formula, case, theory, remark, ΔG(separated reactants → product complex) at 25 °C [kJ mol⁻¹]
the aqueous cleavage of the In-O bond of In(OH)2(H2O)-OSi(OH)3 (a cluster model of a silicate of In) by F⁻, "3 further explicit waters, etchant at 1 mol/L, a path on which the metal first binds the new group", PBE0-D3(BJ)/SMD//B3LYP-D4, "this method missed its lab check; includes the metal's uptake of water; the metal may hold too few waters; forms with a further bridge, which can be much lower, were left out", -12.0
the aqueous cleavage of the Hf-O bond of Hf(OH)3-OHf(OH)3 (a cluster model of HfO2) by HF2⁻, "6 further explicit waters, etchant at 1 mol/L, a path on which the metal first binds the new group", PBE0-D3(BJ)/SMD//B3LYP-D4, "this method missed its lab check; includes the metal's uptake of water; the metal may hold too few waters; forms with a further bridge, which can be much lower, were left out", -145.4
aqueous-phase reaction in which peroxyacetic acid oxidizes the Ge-Ge bond of the germanium model cluster Ge(OH)2F-GeH3, "3 further explicit waters, etchant at 1 mol/L, multistep oxidation", LC-ωPBE-D3(BJ)/SMD//B3LYP-D4, this method missed its lab check, -350.4
aqueous cleavage of the Si-B bond of SiF3-BH3⁻ (a cluster model of boron-doped silicon) by water, "3 further explicit waters, in pure water, associative path", ωB97M-V/SMD//B3LYP-D4, this method missed its lab check, -33.3
H3PO4-induced splitting of SiF3-OSiF3 (SiO2 model cluster) at its Si–O bond under aqueous conditions, "3 further explicit waters, etchant at 1 mol/L, associative path", LC-ωPBE-D3(BJ)/SMD//B3LYP-D4, this method missed its lab check, 14.8
hydrolysis of the In–P bond in the InP cluster model InCl2(H2O)-PH2 by H2O in aqueous solution, "3 further explicit waters, in pure water, hydrolysis", ωB97M-V/SMD//B3LYP-D4, this method missed its lab check; includes the metal's uptake of water; the metal may hold too few waters, 25.8
"the aqueous cleavage of the Si-C bond of SiF3-CH2NH2 (a cluster model of a low-k film, as made or after a plasma) by HF", "3 further explicit waters, etchant at 1 mol/L, associative path", ωB97M-V/SMD//B3LYP-D4, this method missed its lab check, -175.5
the aqueous cleavage of the Si-Si bond of SiH3-SiH3 (a cluster model of silicon) by water, "6 further explicit waters, in pure water, associative path", ωB97M-V/SMD//B3LYP-D4, this method missed its lab check, -54.7
aqueous Si-N bond scission in SiF3-NHSiF3 (a cluster representing silicon nitride) by HF in the presence of H3O⁺, "3 further explicit waters, etchant at 1 mol/L, its parts already together, associative path", ωB97M-V/SMD//B3LYP-D4, this method missed its lab check; a structure keeps a stray imaginary mode, -38.3
Ge–Ge bond rupture on OH⁻ attack in aqueous medium (germanium represented by the cluster Ge(OH)F2–GeH3), "3 further explicit waters, etchant at 1 mol/L, associative path", ωB97M-V/SMD//B3LYP-D4, this method missed its lab check, -63.0
the aqueous cleavage of the Si-Si bond of SiH(SiH3)2-SiH3 (a cluster model of silicon) by OH⁻, "3 further explicit waters, etchant at 1 mol/L, associative path", ωB97M-V/SMD//B3LYP-D4, this method missed its lab check, -52.7